formula, space group, measured, functional, remark, heat of formation [eV per atom]
PbCaTi2O6, Cmcm, -, GGA-PBEsol, -, -2.81
monoclinic ordered Hf₀.₇₅Zr₀.₂₅O₂, "C2/c, No. 15", -, GGA-PBE, -, -3.42
tetragonal Ag₆InAu, "P4/mmm, No. 123", -, GGA-PBEsol, -, -0.05
orthorhombic SrNbO₃, "Imma, No. 74", -, GGA-PBEsol, -, -2.98
monoclinic ordered Mg₀.₃₇₅Cd₀.₁₂₅Zn₀.₅O, "Pm, No. 6", -, PBE+D4, doubtful: it includes the strain energy of another functional's geometry, -1.82
CuNb, Pm-3m, -, r²SCAN, doubtful: it includes the strain energy of another functional's geometry, 0.20
tetragonal CaMgNCl, "I-4m2, No. 119", -, PET-MAD-S 1.6 (machine-learned potential), -, -1.37
cubic BaTaO₃, "Pm-3m, No. 221", -, GGA-PBEsol, -, -2.96
ScHf2V, Pmm2, -, GGA-PBEsol, doubtful: it includes the strain energy of another functional's geometry, 0.22
SnSiGe2, P3m1, -, GGA-PBE, doubtful: it includes the strain energy of another functional's geometry, 0.12
Ca2PF, R-3m, -, GGA-PBE, -, -2.02
half-Heusler ZrCoSb, -, -, WC, -, -0.84
trigonal Sc₂BN₃, "P-3m1, No. 164", -, GGA-PBEsol, -, -0.93
orthorhombic GeO (germanium(II) oxide), "Cmce, No. 64", "GeO (phase not stated): formation enthalpy -261.9 kJ/mol (298.15 K, brown form)", DFT-LDA, doubtful: it includes the strain energy of another functional's geometry, -1.23
orthorhombic Rb₂PbPBr, "Cmmm, No. 65", -, PW91, doubtful: it includes the strain energy of another functional's geometry, -0.61
hexagonal CdAg, "P-6m2, No. 187", CdAg (Pm-3m): formation enthalpy -0.0564 eV/atom (298 K), PET-OMat-S (machine-learned potential), -, -0.06